## Na2AgPtO4 in P2/m
HSE06 results
highest Ag on-site moment magnitude within atom-centered spheres: 0.44 Bohr magnetons
highest O on-site moment magnitude within atom-centered spheres: 0.27 Bohr magnetons